Simulation summary

| Crystal | Space group | Theory | σ_SH (HSE06) [ħ/e S/cm] | Unconventional spin Hall conductivity (HSE06, spin polarisation along the spin flow) [ħ/e S/cm] |
|---|---|---|---|---|
| B1 HfC | - | HSE06, intrinsic part, bands filled at 300 K | -378 | 0 |
| mitrofanovite Pt3Te4 | R-3m | HSE06, intrinsic part, bands filled at 300 K | 121 | 125 |
| Ta3AlC2 | P63/mmc | HSE06, intrinsic part, bands filled at 300 K | -692 | 310 |
| cubic ScPtBi | F-43m | HSE06, intrinsic part, bands filled at 300 K | 17 | 0 |
| orthorhombic TaPtSi | Pnma | HSE06, intrinsic part, bands filled at 300 K | 73 | 86 |
| orthorhombic HfVP | Pnma | HSE06, intrinsic part, bands filled at 300 K | -931 | 169 |
| orthorhombic CaPtP | Pmc2_1 | HSE06, intrinsic part, bands filled at 300 K | -2 | 10 |
| pyrite-type PdN2 | Pa-3 | HSE06, intrinsic part, bands filled at 300 K | 5 | 0 |
| orthorhombic TaCuSi | Pnma | HSE06, intrinsic part, bands filled at 300 K | -1448 | 243 |
| orthorhombic Ge2Se | Cmcm | HSE06, intrinsic part, bands filled at 300 K | 19 | 20 |
| orthorhombic HfNbP | Pnma | HSE06, intrinsic part, bands filled at 300 K | -941 | 195 |
| rhombohedral Ca2Pd3Ge | R-3m | HSE06, intrinsic part, bands filled at 300 K | -149 | 97 |
| SrCuP | P63/mmc | HSE06, intrinsic part, bands filled at 300 K | 0 | 0 |
| monoclinic Hf4S | P2/c | HSE06, intrinsic part, bands filled at 300 K | -116 | 113 |
| trigonal BiPt2Te3 | P-3m1 | HSE06, intrinsic part, bands filled at 300 K | 214 | 61 |
| monoclinic RbPtAg | Pc | HSE06, intrinsic part, bands filled at 300 K | 391 | 680 |
| tetragonal ZnIn2SnAs4 | I-42m | HSE06, intrinsic part, bands filled at 300 K | -2 | 1 |
| WC-type NbN | - | HSE06, intrinsic part, bands filled at 300 K | -142 | 226 |
| monoclinic Hf5O2 | C2/c | HSE06, intrinsic part, bands filled at 300 K | -367 | 240 |
| HgSbAs | R3m | HSE06, intrinsic part, bands filled at 300 K | 49 | 42 |
| tetragonal InAs2Te | P4/mmm | HSE06, intrinsic part, bands filled at 300 K | 93 | 2 |
| BaZnSb2 | I4/mmm | HSE06, intrinsic part, bands filled at 300 K | -74 | 107 |
| tetragonal Hf2Si | I4/mcm | HSE06, intrinsic part, bands filled at 300 K | -228 | 108 |
| tetragonal CdPb2Bi2 | I4/mmm | HSE06, intrinsic part, bands filled at 300 K | 998 | 5 |
| orthorhombic Ba2Bi3 | Immm | HSE06, intrinsic part, bands filled at 300 K | 81 | 244 |
| 1T-HfTe2 | P-3m1 | HSE06, intrinsic part, bands filled at 300 K | -10 | 55 |
| D022 TaAl3 | - | HSE06, intrinsic part, bands filled at 300 K | 28 | 104 |
| tetragonal BiZr2O2 | I4/mmm | HSE06, intrinsic part, bands filled at 300 K | 11 | 67 |
| orthorhombic Hg2ZnO3 | Cmc2_1 | HSE06, intrinsic part, bands filled at 300 K | -6 | 12 |
| Ag3Au2Sn | R32 | HSE06, intrinsic part, bands filled at 300 K | 252 | 60 |
| tetragonal LaRh2Ge2 | I4/mmm | HSE06, intrinsic part, bands filled at 300 K | 23 | 19 |
| tetragonal CaScPt2 | P4/mmm | HSE06, intrinsic part, bands filled at 300 K | 250 | 135 |